TiTeSe<sub>4</sub> in C2/m, #12 by r2SCAN+rVV10 shifted to the HSE06 gap => calculated absorption onset relative to the band gap 0.34 eV, threshold energy for direct absorption of 10 per micrometer 1.01 eV, ideal solar conversion efficiency of a 0.5 micron thick PV cell without phonon-assisted absorption 12.3 %
In3CrF6 in R-3 by r2SCAN+U shifted to the HSE06 gap => calculated absorption onset relative to the band gap 0.03 eV, threshold energy for direct absorption of 10 per micrometer 2.52 eV, α<sub>direct</sub> at λ = 589 nm 0.00 per μm, ideal solar conversion efficiency of a 0.5 micron thick PV cell without phonon-assisted absorption 19.3 %
CaV<sub>3</sub>O<sub>8</sub> in C2/m, #12 by r2SCAN+U shifted to the HSE06 gap => calculated absorption onset relative to the band gap 0.71 eV, threshold energy for direct absorption of 10 per micrometer 4.27 eV, α<sub>direct</sub> at λ = 589 nm 0.00 per μm, ideal solar conversion efficiency of a 0.5 micron thick PV cell without phonon-assisted absorption 2.9 %
MgTiPd<sub>2</sub>Bi<sub>2</sub> in I-42d, #122 by r2SCAN shifted to the HSE06 gap + SOC => calculated absorption onset relative to the band gap 0.05 eV, threshold energy for direct absorption of 10 per micrometer 0.70 eV, α<sub>direct</sub> at λ = 589 nm 50 per μm, ideal solar conversion efficiency of a 0.5 micron thick PV cell without phonon-assisted absorption 3.2 %
BaRuF<sub>6</sub> in P-1, #2 by r2SCAN shifted to the HSE06 gap => calculated absorption onset relative to the band gap 0.16 eV, threshold energy for direct absorption of 10 per micrometer 5.99 eV, α<sub>direct</sub> at λ = 589 nm 0.00 per μm, ideal solar conversion efficiency of a 0.5 micron thick PV cell without phonon-assisted absorption 3.9 %
TlScTe2 in P63/mmc by r2SCAN shifted to the HSE06 gap + SOC => calculated absorption onset relative to the band gap 1.30 eV, threshold energy for direct absorption of 10 per micrometer 2.24 eV, α<sub>direct</sub> at λ = 589 nm 7.6 per μm, ideal solar conversion efficiency of a 0.5 micron thick PV cell without phonon-assisted absorption 1.5 %
FrAgO in I4/mmm, #139 by r2SCAN+rVV10 shifted to the HSE06 gap => calculated absorption onset relative to the band gap 0.59 eV, threshold energy for direct absorption of 10 per micrometer 3.87 eV, α<sub>direct</sub> at λ = 589 nm 0.00 per μm, ideal solar conversion efficiency of a 0.5 micron thick PV cell without phonon-assisted absorption 2.9 %
La<sub>3</sub>N<sub>2</sub>Br<sub>3</sub> in Cmcm, #63 by r2SCAN+rVV10 shifted to the HSE06 gap => calculated absorption onset relative to the band gap 0.46 eV, threshold energy for direct absorption of 10 per micrometer 3.91 eV, α<sub>direct</sub> at λ = 589 nm 0.00 per μm, ideal solar conversion efficiency of a 0.5 micron thick PV cell without phonon-assisted absorption 6.6 %